Simulation summary

Q: What does rev-vdW-DF2 give for an ordered monolayer of the carboxylic acid C7H6O2 (R-COOH → RCOO* + ½ H2, R = phenyl) on unmodified copper (111) (molecules packed at 4.55 per nm², 2 to a cell) (remark: not checked against measurements)?
A: The reaction energy per molecule (from the uncoated surface and the gas, negative if favourable) is -1.00 eV, the reaction energy per area (from the uncoated surface and the gas, negative if favourable) is -4.6 eV/nm² and the work function of the uncoated surface is 5.07 eV.